DFT results

HSE06 on r2SCAN geometries run on trisilicon tetranitride, knocked-on nitrogen atom, one simulation in a 182-atom β-Si₃N₄ cell at 0 K, 20.6 eV transferred to an atom outside the threefold axes with 3 bonds to Si, momentum tilted approx. 3° from [0001] and 34° from the direction of a bonded neighbour, N atom at forward distance 2.9 Å and lateral offset 0.1 Å (remark: not checked against measurements) finished: stored energy E_stored of the displacement damage after structural relaxation = 6.56 eV
PBEsol on r2SCAN geometries run on carborundum (P6₃mc), knocked-on carbon atom, 4H stacking, struck atom on one of the non-equivalent sites with 4 Si first neighbours, 0 K cell of 192 atoms, knock-on direction [0.59 -1 0.41 -0.04], tilted 34° from the vector to a bonded neighbour, C atom 3.0 Å ahead along the recoil line and 0.4 Å off it, individual trajectory with 29.7 eV initial kinetic energy (remark: not checked against measurements) finished: stored energy E_stored of the displacement damage after structural relaxation = 10.78 eV
r2SCAN run on GeSi (F4̄3m), knocked-on silicon atom, single 20.6 eV recoil event in a 144-atom cell at 0 K, 4-fold Ge coordination, launched ~3° from [110] and 38° from the vector to a bonded neighbour, initial line of flight passing 0.2 Å from the Si atom 3.9 Å ahead (remark: not checked against measurements) finished: stored energy E_stored of the displacement damage after structural relaxation = 6.88 eV
r2SCAN run on Al2O3, recoiling Al atom, corundum structure, bonded to 6 O, 190-atom cell at 0 K, kicked along [1 -0.12 -0.88 -0.05], 38° from pointing at a bonded neighbour, on a line that passes 0.8 Å from the Al atom 2.7 Å ahead, one trajectory after a recoil of 81 eV (remark: not checked against measurements) finished: stored energy E_stored of the displacement damage after structural relaxation = 11.68 eV
PBEsol on r2SCAN geometries run on AlN (P63mc), recoiling N atom, wurtzite structure, bonded to 4 Al, 192-atom cell at 0 K, kicked about 3° off [000-1], 3° from pointing at a bonded neighbour, on a line that passes 0.1 Å from the Al atom 1.9 Å ahead, one trajectory after a recoil of 117 eV (remark: not checked against measurements) finished: stored energy E_stored of the displacement damage after structural relaxation = 11.41 eV
r2SCAN run on germanium (Fd3̄m), knocked-on germanium atom, 4-fold coordinated by Ge, 144 atoms in the cell, 0 K, knock-on direction ≈3° from [100] and 52° from an outward bond vector, Ge atom 1.5 Å ahead and 1.9 Å off that line, one run with recoil energy 17.2 eV (remark: not checked against measurements) finished: stored energy E_stored of the displacement damage after structural relaxation = 6.23 eV
HSE06 on r2SCAN geometries run on magnesium monoxide (Fm3̄m), knocked-on magnesium atom, 6-fold coordinated by O, 184 atoms in the cell, 0 K, knock-on direction ≈3° from [211] and 37° from an outward bond vector, O atom 3.5 Å ahead and 1.1 Å off that line, one run with recoil energy 56.3 eV (remark: not checked against measurements) finished: stored energy E_stored of the displacement damage after structural relaxation = 9.67 eV